DFT results

Calculations on barium zinc fluoride (BaZnF4) (I41/a) with r²SCAN yield a mean Bader basin volume (Ba) of 23.7 Å³, a mean Bader basin volume (Zn) of 10.8 Å³ and a mean Bader basin volume (F) of 16.3 Å³.

With r²SCAN, we obtain for V4Ni2C (Fd-3m) a mean Bader basin volume (V) of 10.2 Å³, a mean Bader basin volume (Ni) of 14.2 Å³ and a mean Bader basin volume (C) of 11.1 Å³.